Formula & Symmetry & Functional & Remark & Energy of mixing from TaAg2Cu and TaPd2Cu in the P4/mmm structure [meV/atom] \\
\hline
tetragonal AgCu2Pd3Ta2 & I4/mmm & DFT-PBEsol & doubtful & 0.099 \\